Simulation summary

interface-adjacent O vacancy in the SiO$_2$/4H-SiC(11$\bar{2}$0) heterostructure, 1.2 Å into the amorphous SiO2 from interface 1, total charge 0, reaction: Si-Si + H2 → Si-H + H-Si
functional: r2SCAN+rVV10
remark: one path at one site in one model; not checked against measurements
E$_{IS}$ relative to neutral site + H$_2$(g): -0.10 eV
apparent reaction barrier measured from the isolated neutral site and gaseous H$_2$: 1.44 eV
final-state energy relative to the isolated neutral site and gas-phase H$_2$: -0.78 eV

O vacancy in the interfacial region of orthorhombic HfO$_2$(100) on amorphous SiO$_2$, 1.9 Å into the amorphous SiO2 from interface 1, total charge 0, reaction: Si-Si + H2 → Si-H + H-Si
functional: HISS
remark: one path at one site in one model; may include a change elsewhere in the stack; not checked against measurements
E$_{IS}$ relative to neutral site + H$_2$(g): 0.18 eV
apparent reaction barrier measured from the isolated neutral site and gaseous H$_2$: 2.73 eV